With r2SCAN ΔSCF, we obtain for a metal with a share of the trapped electrons at an O vacancy (charge 0) in amorphous InZnO_x (In/Zn = 5/1) (remark: not checked against measurements; a learned potential made the glass; most sites may ionize in a larger cell; some sites aren't minima in HSE06; some sites include a lasting rearrangement of the glass) an In 3d XPS binding-energy shift from the element's average in the defect-free film (mean over 10 In-occupied sites) of -0.33 eV, a min. ΔBE(In 3d) (10 In sites, vs. mean In BE of the defect-free film) of -0.69 eV, a highest In 3d core-level shift among 10 In sites, relative to the mean In 3d binding energy of the defect-free film of 0.37 eV, a dispersion (1 s.d.) of indium 3d core-level shifts among the 10 such sites occupied by indium of 0.32 eV, a ΔE_B(In 3d) relative to the In average in the defect-free film (mean of the 3 sites coordinated to 3 O) of -0.30 eV and a ΔE_B(In 3d) relative to the In average in the defect-free film (mean of the 3 sites coordinated to 4 O) of -0.24 eV.
Calculations on an In atom (neighbours O at 2.01, 2.11, 2.16 and 2.30 Å; H at 1.75 Å; nearest metal Ga at 3.01 Å; 1.75 Å from the defect) at an O vacancy holding one H (charge -1; as H on metal; the missing O was bonded to 3 In and 1 Zn; nearest metals Zn at 1.6 Å, In at 2.0 Å, In at 2.3 Å, In at 2.5 Å and Ga at 3.6 Å) in amorphous InGaZnO4 with r2SCAN ΔSCF (remark: not checked against measurements; a learned potential made the glass; metals trap two of the electrons, and in HSE06 such forms are almost never as stable as charge +1; without the cell's charged background, about 0.2 eV higher per unit of positive charge) yield an In 3d binding energy relative to the average for indium in the defect-free film of -0.30 eV.
With LAK ΔSCF on r2SCAN geometries, we obtain for an In atom (with a share of the trapped electrons; neighbours O at 2.15, 2.19, 2.19 and 2.19 Å; nearest metal Zn at 2.76 Å; 1.76 Å from the defect) at an O vacancy (charge 0; the missing O was bonded to 1 In, 1 Ga and 1 Zn; nearest metals Zn at 1.7 Å, In at 1.8 Å, Ga at 2.4 Å, Zn at 2.9 Å and In at 3.2 Å) in amorphous InGaZnO_x (In/Ga/Zn molar ratio 2/1/2) (remark: not checked against measurements; a learned potential made the glass) an In 3d binding energy relative to the average for indium in the defect-free film of -0.61 eV.
Calculations on an In atom (neighbours O at 2.11, 2.15, 2.17, 2.21 and 2.25 Å; H at 1.93 Å; nearest metal In at 3.23 Å; 1.93 Å from the defect) at an O vacancy holding two H (charge +2; as one H on metal and a hydroxyl; the missing O was bonded to 4 In; nearest metals In at 1.9 Å, In at 2.2 Å, In at 2.3 Å, In at 2.5 Å and In at 3.7 Å) in amorphous In2O3 with LAK ΔSCF on r2SCAN geometries (remark: not checked against measurements; a learned potential made the glass; without the cell's charged background, about 0.2 eV higher per unit of positive charge) yield an In 3d binding energy relative to the average for indium in the defect-free film of 0.05 eV.
With r2SCAN ΔSCF, we obtain for an In atom (neighbours O at 2.04, 2.08, 2.09, 2.21 and 2.35 Å; nearest metal In at 3.12 Å; 2.43 Å from the defect) at an O vacancy (charge +2; the missing O was bonded to 2 In and 2 Zn; nearest metals Zn at 2.4 Å, In at 2.4 Å, In at 2.4 Å, Zn at 2.9 Å and Zn at 3.4 Å) in amorphous InGaZnO_x (In/Ga/Zn molar ratio 1/1/4) (remark: not checked against measurements; a learned potential made the glass; without the cell's charged background, about 0.2 eV higher per unit of positive charge) an In 3d binding energy relative to the average for indium in the defect-free film of 0.23 eV.
With LAK ΔSCF on r2SCAN geometries, we obtain for an In atom (with a share of the trapped electrons; neighbours O at 2.09, 2.26 and 2.32 Å; nearest metal Zn at 2.60 Å; 3.84 Å from the defect) at interstitial H (charge -1; as a hydroxyl; nearest metals Ga at 2.4 Å, Zn at 2.5 Å, In at 2.6 Å, Zn at 2.7 Å and Ga at 3.1 Å) in amorphous InGaZnO_x (In/Ga/Zn molar ratio 2/1/1) (remark: not checked against measurements; a learned potential made the glass; metals trap two of the electrons, and in HSE06 such forms are almost never as stable as charge +1; includes a lasting rearrangement of the glass; without the cell's charged background, about 0.2 eV higher per unit of positive charge) an In 3d binding energy relative to the average for indium in the defect-free film of 0.02 eV.
Calculations on an In atom (neighbours O at 2.01, 2.05, 2.08 and 2.11 Å; nearest metal Ga at 3.21 Å; 2.72 Å from the defect) at an O vacancy (charge +2; the missing O was bonded to 4 In; nearest metals In at 2.4 Å, In at 2.6 Å, In at 2.6 Å, In at 2.7 Å and Ga at 3.8 Å) in amorphous InGaZnO_x (In/Ga/Zn molar ratio 3/2/1) with LAK ΔSCF on r2SCAN geometries (remark: not checked against measurements; a learned potential made the glass; without the cell's charged background, about 0.2 eV higher per unit of positive charge) yield an In 3d binding energy relative to the average for indium in the defect-free film of 0.66 eV.
With HSE06 ΔSCF on r2SCAN geometries, we obtain for the C(Si)-In(Si) associate in diamond cubic Si (charge -1, atom: In with 1 C at 2.31 Å and 3 Si at 2.56 Å, part of the defect) (remark: such values missed their lab check, which had only other elements; one k-point can split like atoms by about 0.3 eV) a ΔE_B(In 3d) relative to In_Si (q = -1) of 0.37 eV.
With LAK ΔSCF on r2SCAN geometries, we obtain for an In atom (neighbours O at 2.01, 2.12, 2.17 and 2.59 Å; H at 1.69 Å; nearest metal Ga at 3.07 Å; 1.7 Å from the defect) at an O vacancy holding two H (charge 0; as two H on metals; the missing O was bonded to 2 In and 1 Ga; nearest metals In at 1.8 Å, Ga at 1.8 Å, In at 2.3 Å, Ga at 3.1 Å and Ga at 3.2 Å) in amorphous InGaZnO_x (In/Ga/Zn molar ratio 1/3/2) (remark: not checked against measurements; a learned potential made the glass) an In 3d binding energy relative to the average for indium in the defect-free film of 0.25 eV.
Calculations on an In atom (neighbours O at 2.06, 2.16, 2.27 and 2.36 Å; H at 1.83 and 2.04 Å; nearest metal Zn at 3.38 Å; 1.83 Å from the defect) at an O vacancy holding two H (charge 0; as two H on metals; the missing O was bonded to 4 In; nearest metals In at 2.1 Å, In at 2.1 Å, In at 2.3 Å, In at 2.5 Å and In at 3.5 Å) in amorphous InZnO_x (In/Zn = 1/1) with r2SCAN ΔSCF (remark: not checked against measurements; a learned potential made the glass; includes a lasting rearrangement of the glass) yield an In 3d binding energy relative to the average for indium in the defect-free film of -0.02 eV.
With r2SCAN ΔSCF on HSE06 geometries, we obtain for an In atom (bonded to 1 N at 2.12 Å and 5 O at 2.13 to 2.31 Å; bonded to the added N; 1.8 Å into the amorphous InGaZnO4 from the interface) at N on O's site with added H (charge 0; 0.6 Å into the amorphous InGaZnO4 from the interface) in a stack of model 2 of the amorphous SiO2/amorphous InGaZnO4 heterostructure (remark: atoms' shifts narrowly missed their lab check; one small model of the interface) an E_B(In 3d, with defect) − E_B(In 3d, same atom without defect) of -0.10 eV.
With r2SCAN ΔSCF, we obtain for an In atom (with a share of the trapped electrons; neighbours O at 2.18, 2.19, 2.22, 2.25 and 2.32 Å; nearest metal In at 2.86 Å; 4.14 Å from the defect) at interstitial H (charge -1; as a hydroxyl; nearest metals Ga at 2.3 Å, In at 2.4 Å, In at 2.4 Å, Zn at 2.5 Å and Ga at 2.5 Å) in amorphous In-Ga-Zn oxide (In:Ga:Zn = 2:2:1) (remark: not checked against measurements; a learned potential made the glass; it may ionize in a larger cell; metals trap two of the electrons, and in HSE06 such forms are almost never as stable as charge +1; without the cell's charged background, about 0.2 eV higher per unit of positive charge) an In 3d binding energy relative to the average for indium in the defect-free film of -0.73 eV.
Calculations on an In atom (neighbours O at 2.10, 2.13, 2.14, 2.20 and 2.31 Å; nearest metal Ga at 3.01 Å; 2.21 Å from the defect) at an O vacancy (charge +2; the missing O was bonded to 1 In and 2 Ga; nearest metals In at 2.2 Å, Ga at 3.0 Å, Ga at 3.0 Å, Zn at 3.1 Å and Ga at 3.4 Å) in amorphous InGaZnO_x (In/Ga/Zn molar ratio 1/1/2) with r2SCAN ΔSCF (remark: not checked against measurements; a learned potential made the glass; without the cell's charged background, about 0.2 eV higher per unit of positive charge) yield an In 3d binding energy relative to the average for indium in the defect-free film of 0.40 eV.
With LAK ΔSCF on r2SCAN geometries, we obtain for an In atom (with a share of the trapped electrons; neighbours O at 2.19, 2.19, 2.20 and 2.37 Å; nearest metal In at 2.85 Å; 2.05 Å from the defect) at an O vacancy (charge 0; the missing O was bonded to 4 In; nearest metals In at 1.9 Å, In at 2.0 Å, In at 2.6 Å, In at 2.6 Å and In at 3.6 Å) in amorphous InGaZnO_x (In/Ga/Zn molar ratio 3/1/1) (remark: not checked against measurements; a learned potential made the glass) an In 3d binding energy relative to the average for indium in the defect-free film of -0.08 eV.
Calculations on an In atom (neighbours O at 2.13, 2.16, 2.23, 2.23 and 2.51 Å; H at 1.85 Å; nearest metal In at 3.27 Å; 1.85 Å from the defect) at an O vacancy holding one H (charge -1; as H on metal; the missing O was bonded to 3 In; nearest metals In at 2.1 Å, In at 2.1 Å, In at 3.1 Å, In at 3.6 Å and Ga at 3.7 Å) in amorphous InGaZnO_x (In/Ga/Zn molar ratio 10/1/1) with r2SCAN ΔSCF (remark: not checked against measurements; a learned potential made the glass; it may ionize in a larger cell; metals trap two of the electrons, and in HSE06 such forms are almost never as stable as charge +1; includes a lasting rearrangement of the glass; without the cell's charged background, about 0.2 eV higher per unit of positive charge) yield an In 3d binding energy relative to the average for indium in the defect-free film of -0.02 eV.
Calculations on an In atom (with a share of the trapped electrons; neighbours O at 2.10, 2.14, 2.25 and 2.41 Å; nearest metal Ga at 2.60 Å; 4.86 Å from the defect) at interstitial H (charge -1; as a hydroxyl; nearest metals Ga at 2.5 Å, In at 2.5 Å, Ga at 2.6 Å, Ga at 3.0 Å and Ga at 3.0 Å) in amorphous InGaZnO_x (In/Ga/Zn molar ratio 2/3/1) with r2SCAN ΔSCF (remark: not checked against measurements; a learned potential made the glass; it may ionize in a larger cell; metals trap two of the electrons, and in HSE06 such forms are almost never as stable as charge +1; without the cell's charged background, about 0.2 eV higher per unit of positive charge) yield an In 3d binding energy relative to the average for indium in the defect-free film of -0.56 eV.
With LAK ΔSCF on r2SCAN geometries, we obtain for an In atom (neighbours O at 2.09, 2.09, 2.10, 2.13 and 2.15 Å; nearest metal Ga at 3.20 Å; 2.33 Å from the defect) at an O vacancy (charge +2; the missing O was bonded to 3 In and 1 Ga; nearest metals Ga at 2.0 Å, In at 2.3 Å, In at 2.5 Å, In at 2.7 Å and In at 3.3 Å) in amorphous InGaO_x (In/Ga = 1/1) (remark: not checked against measurements; a learned potential made the glass; without the cell's charged background, about 0.2 eV higher per unit of positive charge) an In 3d binding energy relative to the average for indium in the defect-free film of -0.04 eV.
With HSE06 ΔSCF on r2SCAN geometries, we obtain for an In atom (with a share of the trapped electrons; neighbours O at 2.18, 2.19, 2.28, 2.31 and 2.52 Å; nearest metal In at 2.91 Å; 1.89 Å from the defect) at an O vacancy holding one H (charge -1; as H on metal; the missing O was bonded to 2 In, 1 Ga and 1 Zn; nearest metals In at 1.8 Å, In at 1.9 Å, In at 2.7 Å, In at 3.3 Å and Ga at 3.6 Å) in amorphous In-Ga-Zn oxide (In:Ga:Zn = 5:1:3) (remark: not checked against measurements; a learned potential made the glass; it may ionize in a larger cell; metals trap two of the electrons, and in HSE06 such forms are almost never as stable as charge +1; without the cell's charged background, about 0.2 eV higher per unit of positive charge) an In 3d binding energy relative to the average for indium in the defect-free film of -0.44 eV.
Calculations on an In atom (neighbours O at 2.10, 2.10, 2.10, 2.13 and 2.22 Å; nearest metal Ga at 2.99 Å) in amorphous In-Ga-Zn oxide (In:Ga:Zn = 1:2:1) (defect-free, quenched sample 2) with LAK ΔSCF on r2SCAN geometries (remark: not checked against measurements; a learned potential made the glass) yield an In 3d binding energy relative to the average for indium in the defect-free film of 0.14 eV.
Calculations on an In atom (neighbours O at 2.01, 2.09, 2.20, 2.23 and 2.26 Å; nearest metal Ga at 3.04 Å) in amorphous InGaO_x (In/Ga = 1/2) (defect-free, quenched sample 2) with HSE06 ΔSCF on r2SCAN geometries (remark: not checked against measurements; a learned potential made the glass) yield an In 3d binding energy relative to the average for indium in the defect-free film of 0.39 eV.
With LAK ΔSCF on r2SCAN geometries, we obtain for an In atom (with a share of the trapped electrons; neighbours O at 2.13, 2.17, 2.20 and 2.63 Å; nearest metal In at 2.92 Å; 4.36 Å from the defect) at interstitial H (charge -1; as a hydroxyl; nearest metals Ga at 2.4 Å, Zn at 2.6 Å, In at 2.8 Å, In at 2.9 Å and Ga at 3.2 Å) in amorphous InGaZnO_x (In/Ga/Zn molar ratio 1/4/1) (remark: not checked against measurements; a learned potential made the glass; metals trap two of the electrons, and in HSE06 such forms are almost never as stable as charge +1; without the cell's charged background, about 0.2 eV higher per unit of positive charge) an In 3d binding energy relative to the average for indium in the defect-free film of -0.68 eV.
Calculations on an In atom (neighbours O at 2.19, 2.19, 2.20, 2.23 and 2.24 Å; H at 1.83 Å; nearest metal Ga at 2.95 Å; 1.83 Å from the defect) at an O vacancy holding one H (charge -1; as H on metal; the missing O was bonded to 3 In; nearest metals In at 1.4 Å, In at 2.1 Å, In at 2.3 Å, Zn at 2.9 Å and Zn at 3.3 Å) in amorphous InGaZnO_x (In/Ga/Zn molar ratio 4/2/3) with HSE06 ΔSCF on r2SCAN geometries (remark: not checked against measurements; a learned potential made the glass; it may ionize in a larger cell; metals trap two of the electrons, and in HSE06 such forms are almost never as stable as charge +1; without the cell's charged background, about 0.2 eV higher per unit of positive charge) yield an In 3d binding energy relative to the average for indium in the defect-free film of -0.32 eV.
With HSE06 ΔSCF, we obtain for an In atom (bonded to 5 O at 2.12 to 2.35 Å and 1 N at 2.26 Å; bonded to the added N; 1.0 Å into the amorphous InGaZnO4 from the interface) at an O vacancy with added NH (charge +2; 1.4 Å into the amorphous InGaZnO4 from the interface) in a stack of amorphous Al2O3 on amorphous InGaZnO4 (remark: atoms' shifts narrowly missed their lab check; one small model of the interface; includes a wider rearrangement of the stack; the passivant doesn't stay bonded at the defect) an E_B(In 3d, with defect) − E_B(In 3d, same atom without defect) of 0.28 eV.
With HSE06 ΔSCF on r2SCAN geometries, we obtain for an In atom (with a share of the trapped electrons; neighbours O at 2.06, 2.07, 2.17, 2.26 and 2.27 Å; nearest metal In at 3.02 Å; 4.7 Å from the defect) at an O vacancy holding one H (charge -1; as H on metal; the missing O was bonded to 2 In, 1 Ga and 1 Zn; nearest metals Zn at 1.9 Å, Ga at 2.0 Å, In at 2.1 Å, In at 2.4 Å and Ga at 3.4 Å) in amorphous InGaZnO_x (In/Ga/Zn molar ratio 3/1/2) (remark: not checked against measurements; a learned potential made the glass; it may ionize in a larger cell; metals trap two of the electrons, and in HSE06 such forms are almost never as stable as charge +1; without the cell's charged background, about 0.2 eV higher per unit of positive charge) an In 3d binding energy relative to the average for indium in the defect-free film of -0.35 eV.